Calculated properties

formula; system; theory; excess of the least direct gap over the band gap in PBEsol-1/2 on O 2p and Zn 3d [eV]
OZn; shells: O 2p Zn 3d; PBEsol-1/2 on O 2p and Zn 3d; 0.00